Calculated properties

According to r2SCAN, ZrHg2Sb (I-4m2) has a lattice constant a of 4.307 Å, a lattice constant c of 9.676 Å, a density of 11.36 g/cm³, a mean distance to the nearest neighbour of 3.046 Å, a shortest distance from Sb to its first shell of neighbours of 3.046 Å and a longest distance from Sb to its first shell of neighbours of 3.239 Å.